- oxygen-vacancy–sulfur complex near the interface of an amorphous HfO2 film on amorphous InGaZnO4, 5.7 Å into the a-HfO2 from interface 1: r²SCAN (remark: one site in one model; a lower structure may be missing; the passivant doesn't stay bonded at the defect; includes a wider rearrangement of the stack; an unsure charge correction; not checked against measurements) S binding energy with E_F at the valence band edge of a-InGaZnO4 (free-atom reference, positive = bound) 10.56 eV, S binding energy with E_F at midgap of a-InGaZnO4 (free-atom reference, positive = bound) 7.54 eV, detachment energy of sulfur as a free atom when the Fermi level lies at the conduction band edge of amorphous InGaZnO4 4.52 eV
- As dangling bond backed by one each of Al, Ga and In, with an S atom added, near the interface of Al2O3 on As-terminated In0.5Ga0.5As(001), 0.8 Å inside In0.5Ga0.5As from interface 2, where its bottom As-terminated (001) surface meets Al2O3: r²SCAN (remark: one site in one model; the defect moves or rebonds away from this site; the site was built around H, so may be tight; a lower structure may be missing; the passivant also bonds to other atoms; not checked against measurements) binding energy of S relative to a free S atom (positive if bound), charge state +1 before and after binding 3.11 eV, S BE w.r.t. isolated atom (Fermi level at In0.5Ga0.5As VB maximum, positive = bound) 3.39 eV